Simulation summary

InBS3 [R-3]; r2SCAN+rVV10; formation energy: -0.55 eV/atom
CrV3O8 [P-1]; r2SCAN+U; formation energy: -2.41 eV/atom
barium vanadium oxide BaV13O18 [R-3]; HSE06; formation energy: -2.72 eV/atom
Sr-Ag-Bi compound SrAgBi [Pnma]; r2SCAN+rVV10; formation energy: -0.71 eV/atom
silver indium sulfide AgInS2 [R-3m]; r2SCANh; formation energy: -0.56 eV/atom
Sc2Te2Se [Cmc2_1]; r2SCAN+rVV10; formation energy: -1.59 eV/atom
V-Fe-Zn compound V3Fe5Zn2 [P4/mmm]; r2SCAN; formation energy: -0.10 eV/atom
aluminum tungsten oxide Al6WO12 [P-1]; HSE06; formation energy: -2.86 eV/atom